{"formula": "F dopant at the O site of amorphous Ga-Zn-O with cation ratio Ga:Zn = 1:1", "case": "O site with d(O–Ga) = 1.80 Å and d(O–Zn) = 1.85, 1.96 Å in the defect-free cell, ε_F at CBM, μ = ½E(F₂) and ½E(O₂)", "xc": "r2SCAN", "remark": "a learned potential made the glass; not checked against measurements; one site in one model; the ion has left its site, so it's more like an interstitial near a neutral vacancy", "E_f (q = -1) [eV]": 0.18}
{"formula": "dissociative ionization of gas-phase VO₂Cl by electron impact to give VO₂⁺ + Cl + 2e⁻", "xc": "r2SCAN-D4//ωB97X-D3(BJ)", "remark": "not checked against measurements", "thermodynamic threshold (T = 0 K) [eV]": 13.03}
{"formula": "low-density a-InGaZnO₄ model with ρ = 4.75 g·cm⁻³", "case": "O atom (bonded to 1 In, 1 Ga and 1 Zn at 1.83 to 2.04 Å), pristine, quenched model 3", "xc": "LAK on r2SCAN geometries", "remark": "such values missed their lab check; a learned potential made the glass", "¹⁷O quadrupolar coupling constant C_Q [MHz]": 4.68}
{"formula": "aqueous hydrolysis of the silicon–nitrogen bond by H2O in silicon nitride modeled as the Si(NH₂)₂F-NH₂ cluster", "case": "associative mechanism, in pure water, 3 extra water molecules treated explicitly", "xc": "DLPNO-CCSD(T)/CBS//B3LYP-D4 plus ωB97M-V/SMD solvation", "remark": "this method missed its lab check; ωB97M-V's Si-N barriers are far below those from measured etch rates", "ΔG‡ at 25 °C (maximum rise in G from the reactants or any prior minimum) [kJ/mol]": 76.4, "base-10 logarithm of the per-bond Eyring rate (s⁻¹) in neat water at 25 °C": -0.6}
{"formula": "bixbyite In₂O₃", "sg": "Ia3̄", "case": "vacant O lattice site, zero net charge", "xc": "PBEsol", "remark": "a lower structure may have been missed; this charge state may not be the stable one", "distance from the vacancy to the nearest In atom [angstrom]": 2.16, "vacancy–In distance (2nd nearest In atom) [angstrom]": 2.26, "radial distance r from the vacancy centre (3rd nearest In atom) [angstrom]": 2.32, "radial distance r from the vacancy to its 4th nearest indium atom [angstrom]": 2.35, "vacancy–O distance (2 nearest O atoms) [angstrom]": 2.68}
{"formula": "the reaction Ru(EtCp)(dmpd)* + O* → Ru(CH3C(CH)CHC(CH2)CH3)(EtCp)* + OH* on Ru(0001) precovered with 5.0 O per nm²", "case": "1.59 nm² cell, dmpd: 2,4-dimethylpentadienyl", "xc": "RPBE//rev-vdW-DF2", "activation energy relative to the separately adsorbed reactants [eV]": 1.50}
{"formula": "ordered Hf₀.₅Zr₀.₅O₂", "sg": "P1̄", "case": "interstitial Li (Liᵢ), alloy with ordered site occupancies", "xc": "HSE06", "remark": "a lower state may be missing; the carriers may be the host's own; a further charge may be stable; this method missed its lab check", "max. stable charge state q [e]": 1, "q_min (lowest stable charge state) [e]": 0.00}
{"formula": "gaseous SnF4(thf)", "case": "name: tetrafluoro(tetrahydrofuran)tin", "xc": "r2SCAN-D4//ωB97X-D3(BJ)", "remark": "not checked against measurements", "vertical ionization energy [eV]": 10.90, "ionization energy (adiabatic, cation in loosely held pieces) [eV]": 9.75, "vertical EA [eV]": 0.41, "adiabatic EA (anion relaxes to weakly associated fragments) [eV]": 1.81, "vertical electron detachment energy of the weakly bound anionic fragment complex [eV]": 4.03}
{"formula": "Ba-doped m-ZrO₂ (P21/c), 6.25 cat% Ba, with 3.12% compensating O vacancies", "case": "epitaxially strained to the (001) plane of the polar phase at -2% biaxial strain, in its own lowest-energy orientation, single Zr₃₀Ba₂O₆₂ SQS", "xc": "LDA", "remark": "not checked against measurements", "average clamped static dielectric constant": 19.1, "clamped static out-of-plane κ for the long axis along the film normal and the 2-fold axis in the film plane": 16.8, "average ion-clamped dielectric constant ε_∞": 5.31, "minimum principal static dielectric constant (clamped, constant strain)": 16.4, "intermediate principal component of the static permittivity tensor (clamped)": 20.0, "highest principal static relative permittivity at constant strain": 20.9}
{"formula": "first intermediate in the aqueous cleavage of the Si-O bond of Si(OH)2-O in the ring Si(OH)2O(Si(OH)2O)3 (a cluster model of SiO2) by HF", "case": "3 further explicit waters, etchant at 1 mol/L, associative path; at this point: adduct", "xc": "ωB97M-V/SMD//B3LYP-D4", "Wiberg bond order (WBO) of the silicon–oxygen bond to the leaving group": 0.68, "IAO atomic charge at the Si centre [e]": 1.94, "charge of the departing O atom in the intrinsic atomic orbital basis [e]": -1.02, "WBI of the newly formed Si–F bond": 0.50}
{"formula": "gaseous AlHCl2", "xc": "PBE0-D3(BJ)", "bond length between the central Al atom and the ligand Cl atom [angstrom]": 2.081, "bond length between the central Al atom and the ligand H atom [angstrom]": 1.561, "intrinsic atomic orbital charge of the central Al atom [e]": 0.96, "partial atomic charge of the central Al by Bader partitioning [e]": 2.33}
{"formula": "bare Cu(111)", "case": "Cl atom (bonded to 3 Cu of the surface; one of 3 alike) of the adsorbed product of the step MoCl3* → MoCl2* + Cl* (earlier: MoCl5 dissociates at its bond to Cl, then the fragment gives Cl to the face), coverage 1.14 per nm²", "xc": "r2SCAN on r2SCAN+rVV10 geometries", "remark": "the product may have lower forms", "ground-state q_Bader(Cl) [e]": -0.52, "final-state Bader charge of Cl, including the core-hole charge [e]": -0.01, "adsorbate Bader electron gain in the core-hole state (overstates charge transfer)": 0.62}
{"formula": "amorphous phase of In-Ga-Zn-O with 4:2:3 cation stoichiometry", "case": "O atom (bonded to 3 In; 2.63 Å from the defect) at interstitial H (charge -1; as H on metal; nearest metals In at 1.9 Å, In at 2.1 Å, In at 3.0 Å, Zn at 3.3 Å and Ga at 3.6 Å)", "xc": "LAK on r2SCAN geometries", "remark": "such values missed their lab check; a learned potential made the glass; usually not the lowest form at this charge", "¹⁷O quadrupolar coupling constant C_Q [MHz]": 4.20}
{"formula": "reaction Al(CH3)3* → Al(CH3)2* + CH3* on Al-terminated θ-CuAl2(001) precovered with 1.6 hfac per nm²", "case": "1.83 nm² cell, hfac: hexafluoroacetylacetonate", "xc": "r2SCAN+rVV10//rev-vdW-DF2", "remark": "the same calculation in rev-vdW-DF2 missed its lab check on clean surfaces' barriers; the surface itself rearranges; the barrier may be far too high, as the path may not begin at the reactant's lowest pose; the layer rearranges into a higher form than its reference, and a lower one may exist", "activation energy (E_a) relative to the adsorbed reactant state [eV]": 0.20}
{"formula": "*CH₃CHCH₂ → *CH₃CHCH + *H on TaSi₂(101̄2) (Si-terminated)", "xc": "harmonic transition-state theory on RPBE//rev-vdW-DF2", "log10(k_f/s⁻¹) at 200 °C": 6.4, "log10(k_f/s⁻¹) at 300 °C": 7.6, "log10(k_f/s⁻¹) at 400 °C": 8.5, "common logarithm of the rate constant of the back reaction in s⁻¹ per site, at 300 °C and unit coverages": 5.3, "log10 of the reactive sticking probability at 300 °C": -9.4}
{"formula": "4H-SiC", "sg": "P6₃mc", "case": "Al substituting for Si (Al_Si), 4H phase, defect on the Si h site, charge state -1, without free-carrier scattering, orientationally averaged", "xc": "PBEsol (partly with r2SCAN force constants) + T-matrix and Boltzmann transport", "remark": "the same calculation in r2SCAN missed its lab check on dopants that give free carriers; the defect's scattering is probably a little low", "defect density threshold for 10% suppression of κ_ph at room temperature [cm^-3]": 9.4e+19}
{"formula": "Hf0.5Zr0.5O2/SiO2 on Si(001)", "case": "Hf atom (bonded to 6 O at 1.99 to 2.23 Å; at the SiO2/Hf0.5Zr0.5O2 interface nearest the channel's lower face) in a stack", "xc": "r2SCAN ΔSCF on HSE06 geometries", "remark": "atoms' shifts narrowly missed their lab check; one small model of the interface; a final state kept from drawing electrons into an empty level; the frozen core made Hf's shifts 21% too large in test molecules", "Hf 4f XPS peak shift towards higher binding energy from the average position inside the amorphous Hf₀.₅Zr₀.₅O₂ [eV]": 0.03}
{"formula": "NF₃ adsorbed on the clean Pt(111) surface", "case": "coverage 0.94 per nm², reacted: split into NF (on Pt) and 2 × F (on Pt), 2 F-N bonds opened", "xc": "rev-vdW-DF2", "remark": "the same calculation in r2SCAN+rVV10 missed its lab check; other products may be lower", "energy of reactive adsorption from the gas phase, negative for exothermic adsorption [eV]": -1.52}
{"formula": "the gas-phase dissociation Sn(SiH3) → Sn + SiH3", "xc": "r2SCAN-D4//ωB97X-D3(BJ)", "remark": "not checked against measurements; an atom's spin-orbit lowering may be too small", "energy required to break the bond at T = 0 K [eV]": 2.09}
{"formula": "gas-phase reaction Mo2Br8 → 2 MoBr4", "xc": "ωB97M-V//PBE0-D3(BJ)", "remark": "not checked against measurements; a ground state's spin is unsure", "heat of dissociation at 298 K [kJ/mol]": 44.5}
{"formula": "gaseous trimethyl(pyrrolidino)silane (SiMe3(NC4H8))", "case": "N atom (bonded to 2 C and Si), isolated molecule", "xc": "r2SCAN ΔSCF on r2SCAN+rVV10 geometries", "binding energy E_b of the nitrogen 1s level with respect to the vacuum level on a scale anchored to one measured peak [eV]": 403.34, "N 1s binding energy shift relative to N bonded to 3 H in gas-phase NH₃ [eV]": -2.18, "initial-state part of BE(N 1s) − BE(1s of N bonded to 3 H in NH₃ gas) [eV]": -0.41, "screening term in ΔE_B(N 1s) relative to N bound to 3 H in NH₃(g) [eV]": -1.77}
{"formula": "monoclinic HfO2", "sg": "P21/c", "case": "interstitial Co, charge +2, spin 1/2, about Ci symmetry, nucleus: O with 1 Co at 1.89 Å and 3 Hf at 2.15 to 2.22 Å, 1.89 Å from the atom with the most spin, mean of 2 alike", "xc": "r2SCAN on HSE06 geometries", "remark": "in a test radical the isotropic part was over 25% off the all-electron value", "isotropic ¹⁷O hyperfine constant A_iso [MHz]": 1.51, "A_dip(¹⁷O) (A∥ = A_iso + 2A_dip) [MHz]": 3.30}
{"formula": "ZrAl₃", "sg": "I4/mmm", "case": "antisite Al on the Zr sublattice (Al_Zr), D0_23 structure", "xc": "PBEsol + dilute-defect thermodynamics", "remark": "not checked against measurements", "apparent defect formation energy at 300 °C, stoichiometric composition [eV]": 1.88, "Arrhenius formation energy at 300 °C in Al-rich material (0.2 at.% excess Al) [eV]": -0.01, "Arrhenius formation energy at 300 °C in Zr-rich material (0.2 at.% excess Zr) [eV]": 3.46}
{"formula": "gas-phase dissociative electron attachment e⁻ + AlMe(iBu) → Al(iBu) + CH3⁻", "xc": "r2SCAN-D4//ωB97X-D3(BJ)", "remark": "not checked against measurements", "thermodynamic threshold (T = 0 K) [eV]": 2.21}